Simulation summary

According to r²SCAN, rhombohedral Sr3Pd6PtB2 (R-3m, #166) has a density of states at the Fermi energy of 0.19 per eV per atom.
According to r²SCAN, tetragonal Mo5CrSi2 (P-4m2, #115) has an unscreened intraband plasma energy of 5.19 eV, a lowest principal unscreened plasma frequency of 5.09 eV, a lowest-energy plasmon of 22.17 eV, a total solar absorptance of an opaque surface of 38 %, a daylight transmission at 10 nm thickness of 12 % and a spectral width of the indefinite-permittivity range of 0.00 eV.
At the r²SCAN+rVV10 level, trigonal KMgAlBr6 (P-31c, #163) shows an electron density-of-states effective mass of 0.51 m0, an effective density of states in the conduction band at 300 K of 9.2e+18 cm^-3, an energy distance from the lowest conduction band to the next of 0.22 eV, an effective hole mass of 4.0 m0, a hole DOS mass mdh of 8.7 m0 and a valence-band effective DOS at 300 K of 6.4e+20 cm^-3.
According to r²SCAN, orthorhombic SrCu2Ga5 (Immm, #71) has a free-carrier plasma frequency of 5.47 eV, a √⟨v_F²⟩ of 8.70 ×10⁵ m/s, a ρ0 × λ of 14.9 ×10⁻¹⁶ Ω m², a lowest free-carrier plasma energy of 4.81 eV, a maximum plasma frequency of 6.27 eV and a resistivity × MFP along the best axis of 11.6 ×10⁻¹⁶ Ω m².
According to r²SCAN, cubic LaYAgAu (F-43m, #216) has a dNN(La–Ag) of 3.21 angstrom, a dNN(La–Au) of 3.21 angstrom and a dNN(Y–Ag) of 3.21 angstrom.
According to r²SCAN, orthorhombic KGe2N3 (Cmc2_1, #36) has a K 3p PDOS per atom integrated over occupied states of 6.0, a mean energy of the filled potassium 3p states measured from the valence band edge of -12.59 eV, a Ge 4s PDOS per atom integrated over occupied states of 0.8, a mean energy of the filled germanium 4s states measured from the valence band edge of -10.36 eV, a Ge 4p PDOS per atom integrated over occupied states of 1.3 and a mean energy of the filled germanium 4p states measured from the valence band edge of -4.63 eV.
According to r²SCAN, TaCoAs (Pnma) has a worst-axis ρ0λ of 29.4 ×10⁻¹⁶ Ω m² and a degree of transport spin polarisation of 46 %.
According to r²SCAN, trigonal Ac(OH)S (P3m1, #156) has a magnitude of the S quadrupole coupling constant of 1.64 MHz and a maximum sulfur nuclear quadrupole resonance (NQR) frequency of 0.822 MHz.
At the r²SCAN level, tetragonal Mn2TiGa (P4/mmm, #123) shows a magnetic polarization J of 0.76 T and a Fermi-level spin polarization of -23 %.
According to r²SCAN+U shifted to the HSE06 gap, orthorhombic CaFeO(AsO4) (P2_12_12_1, #19) has a direct absorption edge (α = 1 μm⁻¹) of 3.46 eV, a theoretical onset energy in excess of the band gap Eg of 0.09 eV, a direct absorption edge (α = 10 μm⁻¹) of 3.73 eV, a direct absorption coefficient at 589 nm of 0.00 per μm and an ideal solar conversion efficiency of a 0.5 micron thick PV cell without phonon-assisted absorption of 1.3 %.
According to HSE, monoclinic FeV2O6 (P2_1/c, #14) has a theoretical lowest direct bandgap of 2.27 eV.
At the r²SCAN level, Ba2As6O11 (P-1) shows a Ba 5p PDOS per atom integrated over occupied states of 5.9, a mean energy of the filled barium 5p states measured from the valence band edge of -10.84 eV, an As 4s PDOS per atom integrated over occupied states of 1.3, a mean energy of the filled arsenic 4s states measured from the valence band edge of -7.00 eV, an As 4p PDOS per atom integrated over occupied states of 1.8 and a mean energy of the filled arsenic 4p states measured from the valence band edge of -3.86 eV.
At the r²SCAN level, rhombohedral MgPo(BO3)2 (R-3, #148) shows an electric field gradient (EFG) Vzz at magnesium nuclei of -0.41 ×10²¹ V/m², an EFG asymmetry parameter η at the Mg site of 0.00, a magnitude of the Mg quadrupole coupling constant of 1.96 MHz, a maximum magnesium nuclear quadrupole resonance (NQR) frequency of 0.587 MHz, an electric field gradient (EFG) Vzz at boron nuclei of 2.72 ×10²¹ V/m² and an EFG asymmetry parameter η at the B site of 0.00.
At the r²SCAN level, monoclinic NiInTaSe3 (P2_1/m, #11) shows a V/N of 22.7 Å^3/atom.
According to r²SCAN, Na3U2PuS6 (C2/m) has a U-projected spin moment magnitude from a calculation with spin-orbit coupling of 2.34 μ_B, a Pu-projected spin moment magnitude from a calculation with spin-orbit coupling of 4.71 μ_B and a spin contribution to the total magnetic moment with SOC of 10.62 μB per formula unit.
At the r²SCAN level, orthorhombic SmRhZn (Pnma, #62) shows a bulk elastic modulus of 104 GPa.
At the r²SCAN level, orthorhombic Na2CuIrF7 (Imma, #74) shows a dNN(Cu–F) of 1.87 angstrom, a dNN(Ir–F) of 2.01 angstrom and a dNN(Na–F) of 2.22 angstrom.
At the r²SCAN level, orthorhombic Cu2SnS3 (Imm2, #44) shows a theoretical Eg (with SOC) of 0.00 eV.
At the r²SCAN level, tetragonal HfZrPdZn (P4mm, #99) shows a Hf 5d contribution to N(EF) in states per eV per Hf atom of 0.86, a Zr 4d contribution to N(EF) in states per eV per Zr atom of 1.10, a Pd 4d contribution to N(EF) in states per eV per Pd atom of 0.27 and a Zn 3d contribution to N(EF) in states per eV per Zn atom of 0.012.
According to r²SCAN+rVV10, RbCuPaSe3 (Cmcm) has a magnitude of the Cu quadrupole coupling constant of 1.67 MHz and a maximum copper nuclear quadrupole resonance (NQR) frequency of 0.841 MHz.
According to r²SCAN, Au8Zn5Ga (I-4) has a Ga 4p PDOS per atom integrated over occupied states of 2.5 and an occupied Ga 4p band centre relative to EF of -3.92 eV.
At the r²SCAN level, tetragonal Y2PdAu3Al4 (P-4m2, #115) shows a bulk elastic modulus of 114 GPa.
According to r²SCAN, orthorhombic Sr3Ni (Pnma, #62) has a Ni 3d PDOS per atom integrated over occupied states of 9.2 and an occupied Ni 3d band centre relative to EF of -1.15 eV.
According to r²SCAN, tetragonal MgCu5Zn2 (P4/mmm, #123) has a nearest-neighbour Cu–Cu distance of 2.49 angstrom, a dNN(Cu–Zn) of 2.49 angstrom and a dNN(Mg–Cu) of 2.61 angstrom.